Calculated properties

| compound | case | method | WBI of the Si–H bond to the leaving group | IAO partial charge of the central Si [e] | IAO-derived partial atomic charge on the H being displaced [e] | Wiberg bond index of the forming Si–O bond |
|---|---|---|---|---|---|---|
| first transition state in the aqueous cleavage of the Si-H bond of SiH-H on an edge of a ten-atom cage cut from silicon and capped with H, as on a (100) face (a cluster model of silicon) by OH⁻ with N(CH3)4⁺ | 3 further explicit waters, etchant at 1 mol/L, its parts already together, associative path; at this point: Si-O forms | ωB97M-V/SMD//B3LYP-D4 | 0.84 | 0.32 | -0.21 | 0.15 |